According to BEEF-vdW, a neutral W vacancy in Nb4W2RuCu (R-3m) (32-atom cell, from the pure elements) (remark: doubtful: it includes the strain energy of another functional's geometry) has an E_f of 1.33 eV.
At the HSE level, neutral V_O (next to 3 Cr and 1 Mn) in Mn₂Cr₃FeO₈ (R-3m) (28-atom supercell, referenced to the pure elements) (remark: doubtful: it includes the strain energy of another functional's geometry) shows an E_f of 5.37 eV.
At the r²SCAN+D3(BJ) level, neutral Oᵢ in YSc₃Al₄N₈ (Cm) (48-atom supercell, referenced to the pure elements) shows an E_f of -0.69 eV.
According to GGA-PBEsol, neutral V_O (3-fold site) in H₈CdCuO₄Cl₄ (P-1) (36-atom supercell, referenced to the pure elements) has an E_f of 3.92 eV.
At the r²SCAN level, neutral Pt_Al (next to 8 Rh) in Rh₃PtAl₄ (P4/mmm) (32-atom supercell, referenced to the pure elements) shows an E_f of 2.73 eV.
According to GGA-PBEsol, neutral V_Sc in ScGa₂AlN₄ (P-4m2) (32-atom supercell, referenced to the pure elements) has an E_f of 8.94 eV.
At the r²SCAN+D3(BJ) level, a neutral Ar interstitial in CsSrN9 (C2/c) (44-atom cell, from the pure elements) (remark: doubtful: it includes the strain energy of another functional's geometry) shows an E_f of 1.21 eV.
At the HSE level, neutral Zr_Zn in Zr₂RuZn₃ (R-3m) (24-atom supercell, referenced to the pure elements) (remark: doubtful: it includes the strain energy of another functional's geometry) shows an E_f of 0.64 eV.
According to AM05, neutral V_Ga (site 3 of 8) in Ga₈P₇As (Cm) (32-atom supercell, referenced to the pure elements) (remark: doubtful: it includes the strain energy of another functional's geometry) has an E_f of 4.29 eV.
At the r²SCAN level, neutral Ru_Nb in NbRuGe (P-6m2) (36-atom supercell, referenced to the pure elements) (remark: doubtful) shows an E_f of 1.10 eV.
At the HSE level, a neutral Sc-on-Y antisite (site 2 of 2) in La2Y3ScTe6 (P-1) (36-atom cell, from the pure elements) (remark: doubtful: it includes the strain energy of another functional's geometry) shows an E_f of 0.69 eV.
At the HSE level, neutral V_Mg in MgSc₂In (Fm-3m) (32-atom supercell, referenced to the pure elements) (remark: doubtful: it includes the strain energy of another functional's geometry) shows an E_f of 0.96 eV.
According to LDA, neutral V_Os in CsCl-type OsSi (silicon-rich, 32 atoms/cell) (remark: doubtful: it includes the strain energy of another functional's geometry) has an E_f of 1.18 eV.
According to HSE, neutral V_O (4-fold site) in Sr₂ZrTiO₆ (C2/m) (30-atom supercell, referenced to the pure elements) (remark: doubtful: it includes the strain energy of another functional's geometry) has an E_f of 6.60 eV.
According to GGA-PBEsol, neutral Ybᵢ in Yb₇Au₃ (P6₃mc) (gold-rich, 40 atoms/cell) has an E_f of 2.52 eV.
At the r²SCAN level, neutral V_Bi in Ca₅Bi₃ (P6₃/mcm) (calcium-rich, 32 atoms/cell) shows an E_f of 0.57 eV.
According to r²SCAN, neutral V_Ti (site 2 of 3) in ZrTi₃C₂Se₂ (P3m1) (32-atom supercell, referenced to the pure elements) has an E_f of 4.24 eV.
According to HSE, neutral Ti_Ta in Hf₂TiTaN (P4/mmm) (30-atom supercell, referenced to the pure elements) (remark: doubtful: it includes the strain energy of another functional's geometry) has an E_f of -0.04 eV.
According to r²SCAN, neutral Mn_Rh in LaMnRhGe₂ (I-4m2) (30-atom supercell, referenced to the pure elements) (remark: doubtful: it includes the strain energy of another functional's geometry) has an E_f of 1.57 eV.
At the PET-OMat-S (machine-learned potential) level, neutral Ge_Cr in CrNiGe (Cmcm) (24-atom supercell, referenced to the pure elements) shows an E_f of 1.01 eV.
According to HSE, neutral V_In (site 1 of 4) in In₄Ga₂PAs₅ (P1) (36-atom supercell, referenced to the pure elements) (remark: doubtful: it includes the strain energy of another functional's geometry) has an E_f of 4.09 eV.
At the GGA-PBEsol level, neutral Teᵢ in Cd₅HgSeTe₅ (P3m1) (36-atom supercell, referenced to the pure elements) shows an E_f of 1.16 eV.
According to SCAN+rVV10, neutral V_Ni in NiAlSn (F-43m) (24-atom supercell, referenced to the pure elements) (remark: doubtful: it includes the strain energy of another functional's geometry) has an E_f of 1.76 eV.
At the r²SCAN+SOC level, neutral Hᵢ in Hf₂N (Pnnm) (nitrogen-rich, 24 atoms/cell) (remark: doubtful: it includes the strain energy of another functional's geometry) shows an E_f of -0.54 eV.